{"formula": "B2 RuZr", "xc": "MACE-MPA-0 (machine-learned potential)", "remark": "without LO-TO splitting", "highest zone-center phonon frequency [cm-1]": 162}
{"formula": "AlGa3Sb4", "sg": "R3m, no. 160", "case": "+2% uniaxial strain along [0001]", "xc": "r²SCAN+D3(BJ)", "volume [Å³/atom]": 29.0}
{"formula": "Sc2YLaO6", "sg": "I-42m, no. 121", "xc": "DFT-PBEsol", "remark": "doubtful", "hole mass (harmonic mean over directions) [m_e]": 0.996}
{"formula": "Ge5SSe2Te2", "sg": "Cm", "case": "-4.5% biaxial strain in the (001) plane", "xc": "PET-OMAD-S (machine-learned potential)", "volume [Å³/atom]": 22.7}